Relaxed structures from a DFT study of interstitial N near the interface of SiO2 on Si3N4

They can include metastable forms and reference structures, such as a clean host or a free molecule. Learned potentials proposed many of the starting structures, and made any amorphous part.

A periodic cell (H11N82O75Si97, charge -1), relaxed in r2SCAN:
265
Lattice="11.3 0 0 0 11.3 0 0.0291 0.0511 25.4063" pbc="T T T"
O 6.306 10.149 0.132
Si 6.872 8.627 0.243
N 1.794 6.471 0.344
Si 3.216 9.732 0.299
O 10.507 10.594 0.319
O 8.974 5.932 0.381
N 10.719 7.867 0.429
Si 9.633 2.259 0.686
O 4.987 5.936 0.806
N 4.19 8.373 0.814
O 11.093 2.944 0.925
N 1.675 9.27 0.866
Si 1.161 2.01 1.058
Si 6.118 4.813 1.103
N 3.781 11.151 1.075
N 8.313 3.111 1.298
Si 3.478 3.831 1.331
Si 5.514 10.924 1.275
Si 10.007 6.625 1.417
N 6.271 1.053 1.61
O 2.563 2.535 1.673
N 5.087 3.523 1.737
N 9.261 0.871 1.819
N 6.633 7.971 1.829
Si 10.621 11.131 1.885
N 11.2 5.507 1.999
Si 1.524 6.134 1.966
Si 7.779 1.607 2.077
N 0.683 0.879 2.214
N 2.711 4.962 2.337
N 7.111 5.291 2.443
Si 5.036 8.424 2.377
Si 1.309 9.194 2.569
Si 5.523 2.163 2.731
Si 8.043 3.902 2.814
N 10.985 9.769 2.844
N 5.214 10.066 2.792
N 9.158 7.122 2.903
Si 3.762 11.027 2.878
Si 7.402 6.937 2.961
H 10.272 9.054 2.953
N 1.481 7.545 3.072
N 7.08 2.553 3.416
Si 10.984 4.617 3.46
H 3.629 6.899 3.479
N 2.393 10.184 3.497
N 4.312 1.269 3.63
N 0.882 3.425 3.744
N 9.498 3.846 3.745
N 4.415 7.493 3.692
Si 0.715 1.691 3.832
Si 2.387 4.244 3.858
H 9.734 1.877 4.103
N 10.465 1.261 4.423
Si 9.67 6.727 4.542
N 11.173 5.999 4.639
N 6.838 7.393 4.583
N 2.431 5.674 4.732
Si 1.356 6.925 4.73
N 1.969 1.137 4.898
N 3.442 3.525 4.993
Si 3.534 1.862 5.114
N 8.446 5.56 5.108
Si 1.911 10.707 5.093
H 7.426 2.454 5.24
Si 5.256 7.212 5.167
Si 9.037 4.027 5.473
N 0.343 10.383 5.646
Si 10.292 0.289 5.762
Si 7.8 6.851 5.927
N 9.282 7.782 5.851
N 8.089 2.708 5.979
Si 3.325 4.992 5.966
N 4.89 5.662 6.018
N 1.868 7.706 6.211
N 3.11 10.14 6.213
N 8.928 10.678 6.279
H 10.845 5.026 6.403
H 5.586 10.684 6.387
N 5.085 8.275 6.56
N 4.2 1.536 6.679
N 10.169 4.323 6.675
Si 3.374 8.527 6.8
Si 9.307 9.087 6.904
Si 4.32 11.129 6.96
N 10.775 0.853 7.264
N 2.298 5.177 7.37
Si 5.817 5.267 7.439
N 7.023 6.554 7.4
Si 0.383 10.636 7.358
Si 7.506 2.48 7.582
N 6.094 3.543 7.655
Si 1.839 6.798 7.746
N 7.72 9.16 7.76
Si 8.014 10.903 7.786
N 6.818 0.868 7.92
Si 6.353 8.137 7.867
N 10.777 9.292 7.942
N 1.674 0.2 8.103
Si 4.702 2.551 8.093
N 0.611 3.159 8.239
Si 10.269 3.786 8.261
N 3.182 7.691 8.325
Si 0.563 1.489 8.37
N 8.962 2.693 8.536
Si 1.973 4.064 8.629
N 4.253 10.838 8.684
N 4.921 5.548 8.849
N 3.294 3.102 8.879
N 0.582 6.955 8.931
N 8.897 11.182 9.22
Si 5.697 0.368 9.252
Si 0.249 8.616 9.302
Si 4.314 7.02 9.448
Si 2.62 10.967 9.417
N 5.638 8.146 9.466
N 10.218 4.869 9.592
H 5.275 4.978 9.61
Si 9.466 1.461 9.66
N 5.124 1.864 9.709
N 11.153 1.233 9.907
N 1.708 9.55 9.857
H 9.468 4.664 10.239
N 1.708 4.842 10.152
Si 0.244 5.749 10.203
N 6.511 10.656 10.31
Si 3.591 2.298 10.418
N 2.462 0.987 10.639
Si 8.105 11.221 10.746
Si 5.9 9.144 10.846
N 10.905 8.698 10.885
N 3.864 6.491 11.033
H 8.799 7.062 11.025
N 8.596 1.557 11.092
Si 0.698 0.929 11.35
Si 2.912 5.029 11.35
Si 1.172 9.245 11.464
N 3.635 3.484 11.716
N 11.165 6.27 11.833
Si 9.965 7.559 11.765
O 7.051 8.727 11.941
N 4.486 9.154 11.889
N 0.938 10.713 12.249
Si 3.766 7.641 12.314
N 8.707 10.738 12.286
N 2.039 8.038 12.403
N 10.987 1.793 12.46
Si 9.143 1.136 12.743
O 2.218 5.436 12.775
Si 1.142 6.642 12.934
O 5.583 4.696 12.986
Si 7.428 9.943 13.015
N 6.075 11.056 13.015
Si 4.449 3.536 13.288
N 9.611 8.162 13.329
Si 4.624 10.224 13.289
O 3.288 11.095 13.437
O 7.779 1.887 13.457
H 10.117 9.029 13.502
O 5.161 2.154 13.639
N 4.652 7.05 13.762
Si 1.722 10.811 13.75
Si 6.42 1.19 13.903
Si 5.998 5.945 13.934
O 7.454 6.727 13.91
Si 0.209 1.997 14.036
O 9.659 0.611 14.342
O 1.021 3.335 14.427
O 1.196 0.793 14.519
O 0.815 6.934 14.508
Si 8.397 7.945 14.517
O 3.532 3.825 14.643
N 7.531 9.421 14.653
O 1.452 9.525 14.68
N 4.835 9.564 14.898
N 10.093 1.889 14.959
Si 4.502 7.941 15.242
O 6.39 0.553 15.432
O 6.174 5.175 15.364
Si 1.497 8.101 15.43
Si 2.213 3.427 15.524
Si 6.279 10.222 15.615
O 3.014 7.695 15.805
O 9.091 7.8 15.971
O 2.396 2.013 16.354
O 5.591 7.421 16.361
Si 10.178 1.907 16.644
O 1.626 4.542 16.6
Si 6.312 6.003 16.739
O 10.518 5.89 16.86
O 0.791 8.305 16.866
O 10.56 3.398 17.085
O 8.732 1.508 17.202
Si 9.283 6.842 17.248
O 6.16 10.009 17.241
O 0.055 0.996 17.297
Si 0.171 4.685 17.347
Si 1.66 0.962 17.401
O 7.809 6.14 17.363
O 1.964 10.633 17.483
O 5.464 5.163 17.791
Si 1.21 9.307 18.078
O 4.676 2.803 18.381
Si 7.971 1.8 18.573
O 7.277 3.269 18.599
Si 5.832 10.79 18.624
Si 5.796 3.919 18.748
O 9.643 7.56 18.675
O 11.097 9.751 18.75
O 4.371 0.174 18.777
O 6.823 0.727 18.782
O 2.241 1.574 18.798
O 0.355 4.886 18.93
Si 3.818 1.656 19.144
O 2.088 8.427 19.164
Si 9.981 8.89 19.547
O 9.042 1.543 19.754
O 8.57 9.634 19.792
O 6.031 9.839 19.937
O 5.721 4.608 20.208
O 3.81 6.557 20.193
Si 2.47 7.464 20.431
Si 0.669 4.929 20.497
O 3.936 2.138 20.686
O 1.812 3.81 20.742
O 1.259 6.425 20.811
Si 7.364 9.857 20.864
Si 4.813 5.62 21.082
O 10.61 8.765 21.055
Si 8.949 1.002 21.274
O 10.622 4.548 21.367
Si 3.118 3.255 21.515
O 7.649 11.332 21.529
O 10.23 0.082 21.632
O 2.832 8.424 21.702
O 3.955 4.569 21.982
O 5.766 6.554 21.974
O 7.276 8.708 22.012
O 8.929 2.402 22.098
Si 10.835 9.973 22.142
O 1.115 10.273 22.381
Si 10.021 3.537 22.515
O 2.654 2.456 22.816
Si 6.802 7.401 22.872
O 11.269 2.658 23.026
Si 2.174 9.191 22.953
O 8.073 6.463 23.272
O 10.125 9.461 23.497
Si 1.4 2.923 23.688
O 9.327 4.316 23.759
O 1.441 4.606 23.759
O 1.26 8.133 23.784
O 3.672 6.546 24.007
O 3.221 9.803 24.048
N 6.11 7.785 24.394
Si 8.313 5.366 24.458
Si 2.537 5.499 24.58
H 9.526 1.817 24.726
O 1.515 1.857 24.908
O 6.901 4.769 25.034
Si 4.699 7.171 25.137
Si 9.962 9.273 25.088
O 3.36 4.237 25.186
Si 1.072 7.988 25.379
O 8.443 8.89 25.352

A periodic cell (H11N82O75Si97, net moment 1 μB), relaxed in r2SCAN:
265
Lattice="11.3 0 0 0 11.3 0 0.0291 0.0511 25.4063" pbc="T T T"
O 6.293 10.138 0.129
Si 6.866 8.619 0.243
N 1.785 6.458 0.338
Si 3.208 9.715 0.293
O 10.504 10.586 0.318
O 8.957 5.929 0.383
N 10.71 7.859 0.434
Si 9.628 2.247 0.68
O 4.98 5.923 0.801
N 4.18 8.359 0.813
O 11.088 2.931 0.918
N 1.666 9.258 0.861
Si 1.157 2.001 1.056
Si 6.109 4.8 1.095
N 3.767 11.138 1.07
N 8.304 3.098 1.288
Si 3.47 3.823 1.329
Si 5.501 10.912 1.27
Si 9.996 6.617 1.414
N 6.258 1.041 1.606
O 2.553 2.53 1.683
N 5.078 3.512 1.734
N 9.255 0.862 1.82
N 6.623 7.963 1.829
Si 10.613 11.122 1.882
N 11.19 5.499 1.992
Si 1.514 6.123 1.959
Si 7.769 1.594 2.067
N 0.673 0.873 2.215
N 2.706 4.958 2.336
N 7.1 5.28 2.438
Si 5.025 8.415 2.371
Si 1.297 9.184 2.562
Si 5.513 2.152 2.724
Si 8.032 3.89 2.8
N 10.975 9.762 2.848
N 5.199 10.056 2.79
N 9.145 7.111 2.902
H 10.262 9.046 2.944
Si 3.748 11.016 2.872
Si 7.389 6.925 2.954
N 1.469 7.535 3.067
N 7.071 2.542 3.407
Si 10.973 4.609 3.448
H 3.619 6.881 3.462
N 2.377 10.175 3.497
N 4.3 1.259 3.629
N 0.872 3.421 3.74
N 9.487 3.84 3.733
N 4.398 7.482 3.683
Si 0.703 1.69 3.825
Si 2.376 4.238 3.851
H 9.718 1.864 4.08
N 10.456 1.274 4.431
Si 9.656 6.714 4.535
N 11.159 5.989 4.634
N 6.822 7.379 4.582
N 2.412 5.665 4.734
Si 1.338 6.915 4.719
N 1.952 1.133 4.898
N 3.428 3.518 4.992
Si 3.517 1.856 5.103
N 8.435 5.547 5.11
Si 1.888 10.706 5.084
H 7.411 2.457 5.189
Si 5.237 7.201 5.154
Si 9.029 4.014 5.454
N 0.321 10.397 5.655
Si 10.275 0.296 5.759
N 9.27 7.766 5.85
N 8.059 2.702 5.949
Si 7.784 6.837 5.922
Si 3.304 4.982 5.962
N 4.865 5.657 6.017
N 1.844 7.697 6.207
N 3.069 10.136 6.224
N 8.912 10.668 6.246
H 10.857 4.993 6.358
H 5.547 10.672 6.399
N 5.058 8.268 6.548
N 10.178 4.298 6.648
N 4.167 1.531 6.684
Si 3.348 8.517 6.79
Si 9.296 9.076 6.888
Si 4.277 11.126 6.957
N 10.734 0.851 7.287
N 2.276 5.167 7.375
Si 5.789 5.262 7.43
N 7.002 6.541 7.397
Si 0.358 10.636 7.361
Si 7.464 2.484 7.537
N 6.059 3.535 7.647
Si 1.82 6.791 7.739
N 7.687 9.15 7.722
Si 7.965 10.885 7.712
Si 6.324 8.124 7.842
N 6.791 0.865 7.905
N 10.765 9.283 7.941
N 1.632 0.208 8.128
Si 4.671 2.544 8.091
Si 10.255 3.797 8.242
N 0.59 3.159 8.27
N 3.161 7.687 8.32
Si 0.531 1.495 8.385
N 8.929 2.714 8.48
Si 1.96 4.065 8.64
N 4.212 10.84 8.684
N 4.895 5.534 8.845
N 3.273 3.096 8.894
N 0.581 6.952 8.946
N 8.887 11.136 9.138
Si 5.658 0.364 9.228
Si 0.243 8.612 9.299
Si 4.294 7.012 9.434
Si 2.594 10.977 9.423
Si 9.394 1.442 9.538
N 5.62 8.13 9.451
N 10.224 4.852 9.597
H 5.265 4.976 9.607
N 5.096 1.851 9.716
N 11.074 1.26 9.938
N 1.699 9.555 9.863
H 9.366 4.84 10.129
N 1.707 4.83 10.178
Si 0.246 5.743 10.214
N 6.467 10.618 10.261
Si 3.57 2.305 10.433
Si 8.049 11.144 10.618
N 2.402 1.007 10.656
Si 5.879 9.116 10.828
N 8.379 1.558 10.898
N 10.908 8.703 10.89
N 3.867 6.506 11.032
H 8.809 7.053 11.045
Si 0.625 0.861 11.346
Si 2.929 5.041 11.361
Si 1.18 9.233 11.465
N 3.675 3.5 11.735
N 11.182 6.275 11.846
Si 9.982 7.558 11.77
O 7.058 8.724 11.914
N 4.493 9.167 11.901
N 8.703 10.747 12.178
Si 3.772 7.647 12.32
N 0.953 10.699 12.267
Si 9.016 1.166 12.404
N 2.051 8.057 12.417
N 10.704 1.528 12.527
O 2.265 5.484 12.79
O 5.655 4.761 12.945
Si 1.158 6.658 12.947
Si 7.461 9.93 12.979
N 6.123 11.062 12.999
Si 4.568 3.566 13.266
N 9.631 8.198 13.318
Si 4.659 10.242 13.29
O 5.396 2.226 13.528
H 10.195 9.023 13.501
O 3.336 11.149 13.454
O 8.014 1.697 13.584
Si 1.77 10.86 13.745
N 4.674 7.073 13.766
Si 6.512 1.157 13.909
Si 6.04 5.994 13.926
O 7.487 6.787 13.908
Si 11.154 1.756 14.125
O 1.455 3.49 14.194
O 1.184 0.89 14.416
N 0.071 3.476 14.367
O 0.83 6.989 14.513
Si 8.447 7.976 14.532
N 7.602 9.475 14.643
O 3.765 3.77 14.716
O 1.49 9.601 14.705
N 4.889 9.583 14.895
O 10.075 1.294 15.22
Si 4.533 7.962 15.247
O 6.231 5.205 15.342
O 6.422 0.573 15.437
Si 1.521 8.152 15.432
Si 2.397 3.41 15.542
Si 6.326 10.236 15.627
O 3.039 7.742 15.801
O 9.152 7.812 15.974
O 2.43 1.958 16.32
O 5.625 7.436 16.358
O 1.643 4.445 16.585
Si 6.357 6.016 16.731
Si 10.188 1.796 16.75
O 10.51 3.354 16.925
O 10.562 5.867 16.869
O 0.8 8.345 16.856
Si 9.336 6.839 17.25
O 6.221 10.04 17.25
O 8.728 1.485 17.295
Si 0.16 4.599 17.299
O 7.853 6.154 17.347
O 0.121 1.039 17.451
Si 1.727 0.968 17.459
O 1.997 10.642 17.508
O 5.507 5.166 17.772
Si 1.223 9.317 18.094
O 4.729 2.81 18.379
O 7.313 3.295 18.642
Si 7.975 1.817 18.662
O 9.692 7.556 18.673
Si 5.864 10.791 18.651
O 4.4 0.172 18.779
O 2.319 1.617 18.815
Si 5.829 3.943 18.761
O 11.109 9.764 18.756
O 6.82 0.75 18.858
O 0.32 4.692 18.894
Si 3.893 1.666 19.171
O 2.097 8.419 19.153
Si 10.004 8.887 19.559
O 9.06 1.557 19.819
O 8.586 9.619 19.798
O 6.054 9.821 19.944
O 5.729 4.633 20.21
O 3.796 6.534 20.178
Si 2.447 7.427 20.409
Si 0.661 4.855 20.457
O 4.006 2.151 20.707
O 1.841 3.785 20.735
O 1.222 6.377 20.698
Si 7.384 9.838 20.881
Si 4.806 5.628 21.089
O 10.635 8.757 21.06
Si 8.957 0.989 21.331
O 10.625 4.497 21.351
Si 3.144 3.248 21.527
O 7.661 11.31 21.552
O 10.244 0.07 21.655
O 2.792 8.367 21.696
O 3.966 4.569 21.993
O 5.749 6.576 21.97
O 7.296 8.692 22.022
O 8.921 2.381 22.162
Si 10.849 9.96 22.157
O 1.128 10.261 22.388
Si 10.029 3.518 22.533
O 2.668 2.438 22.816
Si 6.802 7.39 22.877
O 11.281 2.637 23.03
Si 2.17 9.158 22.951
O 8.063 6.437 23.265
O 10.125 9.443 23.501
Si 1.412 2.908 23.687
O 1.446 4.594 23.743
O 9.351 4.318 23.772
O 1.242 8.113 23.781
O 3.667 6.537 24.004
O 3.223 9.766 24.041
N 6.109 7.773 24.397
Si 8.31 5.351 24.458
Si 2.532 5.488 24.575
H 9.521 1.799 24.723
O 1.526 1.847 24.91
O 6.896 4.751 25.029
Si 4.694 7.16 25.134
Si 9.956 9.264 25.092
O 3.35 4.225 25.184
Si 1.061 7.974 25.377
O 8.436 8.887 25.355

A periodic cell (H11N82O75Si97, net moment 1 μB), relaxed in r2SCAN:
265
Lattice="11.3 0 0 0 11.3 0 0.0291 0.0511 25.4063" pbc="T T T"
O 6.297 10.145 0.114
Si 6.858 8.622 0.238
N 1.783 6.475 0.335
Si 3.205 9.729 0.277
O 10.488 10.596 0.32
O 8.944 5.949 0.388
N 10.705 7.871 0.432
Si 9.63 2.263 0.688
O 4.96 5.941 0.821
N 4.177 8.376 0.812
N 1.662 9.275 0.847
O 11.09 2.949 0.922
N 3.774 11.153 1.045
Si 1.154 2.011 1.059
Si 6.094 4.822 1.119
N 8.307 3.115 1.292
Si 3.466 3.832 1.325
Si 5.508 10.931 1.251
Si 9.995 6.629 1.416
N 6.265 1.06 1.592
O 2.555 2.536 1.675
N 5.073 3.528 1.741
N 9.259 0.879 1.83
N 6.623 7.973 1.829
Si 10.612 11.134 1.884
N 11.193 5.515 1.992
Si 1.518 6.141 1.957
Si 7.773 1.61 2.07
N 0.673 0.884 2.217
N 2.7 4.967 2.328
Si 5.028 8.436 2.372
N 7.098 5.295 2.454
Si 1.302 9.201 2.552
Si 5.519 2.166 2.719
Si 8.035 3.903 2.806
N 10.979 9.772 2.842
N 5.208 10.08 2.773
Si 3.755 11.036 2.849
N 9.152 7.119 2.91
H 10.269 9.053 2.941
Si 7.398 6.942 2.959
N 1.482 7.554 3.061
N 7.075 2.553 3.412
Si 10.984 4.623 3.448
H 3.635 6.917 3.501
N 2.388 10.196 3.472
N 4.305 1.274 3.61
N 0.882 3.434 3.744
N 9.496 3.855 3.731
N 4.42 7.517 3.706
Si 0.716 1.701 3.829
Si 2.387 4.256 3.851
H 9.725 1.851 4.091
N 10.473 1.272 4.438
Si 9.674 6.725 4.544
N 11.181 6.006 4.636
N 6.854 7.394 4.59
N 2.443 5.69 4.721
Si 1.363 6.937 4.717
N 1.975 1.149 4.894
N 3.449 3.539 4.984
Si 3.541 1.874 5.089
N 8.462 5.553 5.139
Si 1.928 10.717 5.071
H 7.444 2.435 5.246
Si 5.274 7.231 5.17
Si 9.056 4.012 5.455
N 0.362 10.385 5.636
Si 10.312 0.293 5.767
Si 3.341 5.009 5.949
Si 7.812 6.851 5.935
N 9.289 7.786 5.854
N 8.124 2.685 5.974
N 4.902 5.683 6.026
N 1.884 7.723 6.201
N 3.153 10.147 6.167
H 5.666 10.718 6.232
N 8.956 10.679 6.308
H 10.899 4.968 6.36
N 4.252 1.539 6.64
N 10.223 4.262 6.633
N 5.115 8.299 6.572
Si 3.396 8.54 6.782
Si 9.326 9.081 6.91
Si 4.412 11.122 6.858
N 10.794 0.837 7.285
Si 0.411 10.624 7.34
N 2.309 5.191 7.351
Si 5.839 5.285 7.44
N 7.041 6.577 7.418
Si 7.551 2.478 7.577
N 6.142 3.561 7.636
Si 1.854 6.812 7.73
N 7.756 9.172 7.812
Si 8.073 10.904 7.818
N 6.878 0.857 7.911
Si 6.372 8.159 7.885
N 10.79 9.302 7.941
Si 4.741 2.568 8.036
N 1.72 0.177 8.062
N 0.657 3.138 8.228
Si 10.317 3.758 8.226
N 3.2 7.704 8.312
Si 0.612 1.468 8.361
N 9.011 2.666 8.547
Si 2.002 4.072 8.6
N 4.353 10.799 8.583
N 3.338 3.121 8.842
N 4.949 5.567 8.856
N 0.593 6.976 8.915
Si 5.734 0.377 9.201
Si 0.27 8.628 9.289
Si 2.725 10.904 9.311
N 8.912 11.209 9.312
Si 4.322 7.035 9.445
N 10.246 4.856 9.541
N 5.642 8.179 9.496
N 5.193 1.884 9.643
H 5.293 4.994 9.618
Si 9.567 1.47 9.69
N 1.742 9.547 9.838
N 11.236 1.199 9.927
H 9.406 4.785 10.095
N 1.718 4.871 10.102
Si 0.246 5.759 10.161
Si 3.675 2.307 10.357
N 6.497 10.719 10.364
N 2.68 0.886 10.515
Si 8.087 11.262 10.788
N 10.901 8.745 10.87
Si 5.859 9.192 10.869
N 3.848 6.507 11.027
H 8.773 7.133 10.965
N 8.636 1.67 11.123
Si 1.056 1.001 11.23
Si 2.895 5.03 11.31
Si 1.167 9.293 11.439
N 3.661 3.497 11.659
Si 9.943 7.6 11.724
N 11.128 6.295 11.786
N 4.431 9.175 11.916
O 7.015 8.816 11.984
N 0.91 2.344 12.165
N 0.935 10.793 12.189
Si 3.716 7.642 12.308
N 2 8.063 12.407
N 8.546 10.915 12.452
O 2.176 5.442 12.73
Si 8.694 1.31 12.751
Si 1.099 6.649 12.893
O 5.494 4.657 13.057
Si 7.285 9.995 13.104
N 5.915 11.084 13.092
Si 4.294 3.552 13.3
N 9.516 8.198 13.285
Si 4.478 10.211 13.342
O 7.499 1.923 13.649
H 10.131 8.96 13.56
O 3.156 11.098 13.575
Si 0.471 2.137 13.673
O 9.993 1.88 13.791
O 4.913 2.151 13.773
N 4.575 7.037 13.77
Si 1.565 10.834 13.757
O 7.369 6.738 13.883
Si 5.921 5.939 13.955
Si 6.125 1.166 14.058
O 0.868 0.781 14.499
O 0.709 6.925 14.46
Si 8.32 7.946 14.493
O 3.301 3.865 14.606
O 1.223 9.534 14.645
O 0.72 3.326 14.707
N 7.431 9.423 14.71
N 4.727 9.53 14.935
N 9.64 1.213 15.009
Si 4.382 7.907 15.252
O 6.135 5.191 15.388
Si 1.352 8.104 15.396
O 6.203 0.511 15.552
Si 2.083 3.426 15.602
Si 6.15 10.159 15.698
O 2.872 7.704 15.758
O 9.051 7.781 15.925
O 2.368 1.954 16.289
O 5.452 7.401 16.39
Si 10.101 1.873 16.62
O 1.54 4.491 16.735
O 10.368 3.425 16.84
Si 6.234 6.015 16.769
O 0.673 8.313 16.844
O 10.45 5.907 16.904
O 8.679 1.501 17.239
O 0.025 1.061 17.252
Si 9.214 6.877 17.251
O 6.068 9.937 17.313
Si 1.633 0.95 17.377
Si 0.019 4.633 17.353
O 7.728 6.201 17.378
O 1.889 10.624 17.434
O 5.402 5.146 17.804
Si 1.135 9.301 18.056
O 4.632 2.78 18.367
Si 7.903 1.787 18.615
O 7.218 3.257 18.61
O 9.579 7.611 18.659
O 11.041 9.785 18.739
Si 5.763 10.764 18.683
O 4.304 0.154 18.808
O 6.761 0.702 18.779
O 2.194 1.575 18.764
Si 5.735 3.905 18.765
O 0.096 4.657 18.952
Si 3.767 1.649 19.148
O 2.034 8.421 19.113
Si 9.928 8.925 19.554
O 8.977 1.535 19.784
O 8.516 9.663 19.807
O 5.974 9.84 20.004
O 5.658 4.593 20.219
O 3.752 6.544 20.165
Si 2.396 7.436 20.377
Si 0.565 4.873 20.476
O 1.163 6.388 20.649
O 3.879 2.15 20.676
O 1.75 3.799 20.714
Si 7.326 9.856 20.908
O 10.577 8.781 21.045
Si 4.754 5.627 21.079
Si 8.906 0.999 21.312
O 10.566 4.548 21.422
Si 3.055 3.264 21.507
O 10.198 0.086 21.638
O 7.608 11.33 21.572
O 2.736 8.375 21.665
O 3.88 4.584 21.973
O 5.718 6.562 21.958
O 7.264 8.688 22.029
O 8.885 2.397 22.131
Si 10.811 9.979 22.147
O 1.093 10.271 22.374
Si 9.979 3.524 22.562
O 2.605 2.452 22.801
Si 6.771 7.377 22.874
Si 2.138 9.167 22.935
O 11.234 2.644 23.05
O 8.034 6.425 23.262
O 10.103 9.461 23.497
Si 1.37 2.917 23.699
O 9.3 4.296 23.812
O 1.416 4.601 23.763
O 1.22 8.12 23.772
O 3.657 6.541 24.004
O 3.204 9.767 24.02
N 6.092 7.769 24.398
Si 8.281 5.361 24.477
Si 2.519 5.494 24.576
H 9.523 1.801 24.736
O 1.508 1.848 24.91
O 6.869 4.771 25.051
Si 4.677 7.166 25.142
Si 9.945 9.273 25.091
O 3.346 4.232 25.179
O 8.428 8.88 25.347
Si 1.054 7.988 25.371
